formula & space group & theory & remark & energy of mixing from YRu2AsP and YFe2AsP in the I4mm structure [meV/atom] \\
\hline
RuFeYAsP & #5 & mBEEF & doubtful: it includes the strain energy of another functional's geometry & 30.42 \\